Calculated properties

Q: What does rev-vdW-DF2 give for the band of the rock of SiH2 bonded to Cl and Si (mixed with the motion of the slab's own bonds; one mode per cell) at the reacting site after the step SiH2Cl2(g) → SiH2Cl* + Cl* (at the two atoms of one dimer (bare Si and bare Si)) on otherwise H-passivated Si(001)-(2×1) surface (cell area 2.4 nm²) (remark: the product may have lower forms)?
A: The harmonic wavenumber is 460 cm-1.

Task: estimate the PBEsol at r²SCAN's lattice result for a B_Si center in 4H-SiC (4H polytype, charge -1, C3v symmetry, local vibrational mode: the 2nd highest of 3, 2-fold degenerate, in a phonon gap) (remark: its lab check passed, but had no case like this).
Answer: harmonic wavenumber 692 cm-1